Calculated properties

near-interfacial V_O defect with one N atom added, a-SiO2 on a-InGaZnO4, model #2, 1.2 Å deep in a-InGaZnO4, measured from interface 1
functional: HISS
remark: one site in one model; the defect moves or rebonds away from this site; a nearby site is lower; a lower state of another sort isn't counted; a lower structure may be missing; an unsure charge correction; its depth differs with its charge; not checked against measurements
nitrogen binding energy (positive when bound, relative to the free atom) for a midgap Fermi level in amorphous InGaZnO4: 3.38 eV

O vacancy with added N near the interface of nitrided SiO2 on the polar faces of 4H-SiC, 0.9 Å deep in nitrided amorphous SiO2, counted from interface 1 (Si face (0001) of 4H-SiC)
functional: r²SCAN
remark: one site in one model; its rebonding leaves an atom further out short of a bond; not checked against measurements
detachment energy of nitrogen as a free atom, with the charge state staying at +1: 4.98 eV

an O vacancy with added N near the interface of amorphous HfO2 on amorphous InGa3Zn2O8, 2.0 Å into the amorphous HfO2 from interface 1
functional: HISS
remark: one site in one model; includes a wider rearrangement of the stack; a lower state of another sort isn't counted; a lower structure may be missing; the defect moves or rebonds away from this site; not checked against measurements
detachment energy of nitrogen as a free atom when the Fermi level lies at the valence band edge of amorphous InGa3Zn2O8: 10.84 eV
nitrogen binding energy (positive when bound, relative to the free atom) for a midgap Fermi level in amorphous InGa3Zn2O8: 5.12 eV

near-interfacial V_O defect with one N atom added, a-HfO2 on a-SiO2, model #2, 1.0 Å deep in a-HfO2, measured from interface 1
functional: HISS
remark: one site in one model; a lower structure may be missing; not checked against measurements
detachment energy of nitrogen as a free atom, with the charge state staying at +2: 1.99 eV
nitrogen binding energy (positive when bound, relative to the free atom) for a midgap Fermi level in amorphous HfO2: 3.95 eV

a regular Si-Si bond with added N near the interface of SiO2 on Si(001) (model 2), 1.9 Å into the Si from interface 1
functional: HSE
remark: one site in one model; its rebonding leaves an atom further out short of a bond; not checked against measurements
BE relative to gas-phase atomic N (EC − EF = 0 in Si, positive = favorable binding): 5.76 eV

an O vacancy with added N near the interface of amorphous Al2O3 on ZnO(11-20), 0.5 Å into the amorphous Al2O3 from interface 1
functional: HSE
remark: one site in one model; a lower structure may be missing; includes a wider rearrangement of the stack; not checked against measurements
detachment energy of nitrogen as a free atom, with the charge state staying at +2: 1.56 eV
binding energy with respect to free atomic nitrogen for a mid-gap Fermi level in ZnO (positive means favourable): 1.93 eV

V_O with added N near the a-Al2O3/a-InGa3Zn2O8 interface, 1.1 Å deep in a-InGa3Zn2O8, measured from interface 1
functional: r²SCAN
remark: one site in one model; a lower structure may be missing; the passivant doesn't stay bonded at the defect; includes a wider rearrangement of the stack; an unsure charge correction; not checked against measurements
detachment energy of nitrogen as a free atom when the Fermi level lies at the valence band edge of amorphous InGa3Zn2O8: 4.69 eV

an O vacancy with added N near the interface of amorphous La2O3 on amorphous SiO2, 0.5 Å into the amorphous La2O3 from interface 1
functional: HISS
remark: one site in one model; not checked against measurements
detachment energy of nitrogen as a free atom, with the charge state staying at +1: 5.02 eV
detachment energy of nitrogen as a free atom, with the charge state staying at 0: 4.96 eV
nitrogen binding energy (positive when bound, relative to the free atom) for a midgap Fermi level in amorphous La2O3: 5.38 eV
energy released on binding a free N atom, with the Fermi level at the conduction-band minimum of amorphous La2O3: 8.06 eV

N-decorated V_O near the interface between Al2O3 and In0.5Ga0.5As(110), 0.3 Å deep in amorphous Al2O3, taking interface 1, its contact with the top (110) face of In0.5Ga0.5As, as the origin
functional: HSE
remark: one site in one model; includes a wider rearrangement of the stack; not checked against measurements
detachment energy of nitrogen as a free atom, with the charge state staying at 0: 5.55 eV
binding energy relative to an isolated N atom (positive if bound) with the Fermi level at the valence band maximum of In0.5Ga0.5As: 5.55 eV
binding energy with respect to free atomic nitrogen for a mid-gap Fermi level in In0.5Ga0.5As (positive means favourable): 5.55 eV
energy cost of removing the bound N as a free atom with EF at the conduction band edge of In0.5Ga0.5As: 5.55 eV